{"formula": "fluorinated wurtzite ZnO(10-10) with 11.9 F per nm²", "case": "surface Zn atom (bonded to 3 F and O, and to Cl of the adsorbate; 1.4 Å below the adsorbate-free surface's top heavy atom) beside intact adsorbed HfCl4, coverage 0.75 per nm²", "xc": "r²SCAN ΔSCF on r²SCAN+rVV10 geometries", "remark": "its lab check passed, but had no case like this; the surface is metastable, as it has a lower form; at best metastable, as a reacted form is lower; a bond of the surface opens", "core-level Zn 2p3/2 binding-energy shift (relative to the substrate's own line) [eV]": 0.48, "initial-state part of the Zn 2p3/2 shift (relative to the substrate's own line) [eV]": -0.30, "final-state (screening) part of the Zn 2p3/2 shift (relative to the substrate's own line) [eV]": 0.78}